Calculated properties

wurtzite ZnS in P6₃mc by r2SCAN => calculated band gap 2.77 eV [measured: band gap = 3.91 eV (2H, 2 K, gap at Gamma)]
SnClF₃ in I4mm by HSE06 => calculated band gap 4.00 eV